compound & symmetry & method & remark & net magnetization [Bohr magnetons per atom] \\
\hline
1T-ZrTe2 & P-3m1 & r2SCAN+rVV10 & - & 0.00 \\
BaAuTl & P-62m, hexagonal & GGA-PBE & - & 0.00 \\
NiRhO$_{3}$ & R-3, rhombohedral & r²SCAN & - & 0.20 \\
PbSb2O6-type SrSb$_{2}$O$_{6}$ & - & r2SCAN+U & - & 0.00 \\
CsNaCuSe3 & P-62m & r²SCAN & - & 0.00 \\
KCo2(PO4)2 & R-3 & r²SCAN & - & 0.00 \\
Cs$_{10}$Cu$_{2}$Te$_{2}$Se$_{5}$ & P-3m1, trigonal & GGA-PBE & - & 0.00 \\
CrRh$_{6}$SnC & F-43m, cubic & GGA-PBE & - & 0.25 \\
2H-PbI$_{2}$ & - & r²SCAN & - & 0.00 \\
CsAuF$_{3}$ & I4/mcm, tetragonal & r2SCAN+rVV10 & - & 0.00 \\
BaAuPb & P6$_{3}$/mmc, hexagonal & r²SCAN & - & 0.20 \\
RbCaAs & P4/nmm, tetragonal & r²SCAN & - & 0.00 \\
Ba$_{3}$Ni$_{2}$TaO$_{9}$ & Cm, monoclinic & r2SCAN+U & the magnetic order is undecided & 0.07 \\
Tl$_{5}$Mo$_{6}$Te$_{9}$ & Pm, monoclinic & r²SCAN & - & 0.00 \\
Ti$_{2}$NbC & P6$_{3}$/mmc, hexagonal & r²SCAN & - & 0.00 \\
BeBr2 & Ibam & r2SCAN+rVV10 & - & 0.00 \\